Calculated properties

Crystal	Symmetry	Theory	Remark	Result
Mn2HgTe3	Imm2, orthorhombic	DFT (PBE)	not the ground state	highest spin moment of any atom 4.285 Bohr magnetons
Pd4GeV	P-6m2, hexagonal	DFT (PBEsol)	-	mass per unit volume 10.51 g/cm³; average nearest-neighbor distance 2.542 Å; unit-cell edge length a 4.314 Å; c lattice constant 5.383 Å; average V-site bond length (3 nearest neighbors) 2.491 Å